DFT results

[r2SCAN] GaZr3N2 (P63/mmc): magnetic moment per atom = 0.00 μB per atom
[r2SCAN] VMnCo2Sb2 (P-4m2): magnetic moment per atom = 0.67 μB per atom
[r2SCAN] orthorhombic Sc8O7N (Pmmm, no. 47): magnetic moment per atom = 0.00 μB per atom
[r²SCAN+rVV10] tetragonal YHf3S6 (I41/amd, no. 141): magnetic moment per atom = 0.00 μB per atom
[r2SCAN] A15 Mo3Re: magnetic moment per atom = 0.00 μB per atom
[PBEsol] hexagonal MgZr3N4 (P63/mmc, no. 194): magnetic moment per atom = 0.00 μB per atom
[r2SCAN] Ba3SiO (R-3c): magnetic moment per atom = 0.00 μB per atom
[PBEsol] monoclinic BaSr2Nb4O8Te (P21/m, no. 11): magnetic moment per atom = 0.00 μB per atom